Computed values

rhombohedral KPrS2(10-14)/cubic BaSnO3(110) by r2SCAN+rVV10 → ideal work of separation 0.831 J m⁻², smallest cross-interface atomic separation 2.40 Å, dipole-induced potential shift at the interface -0.0362 eV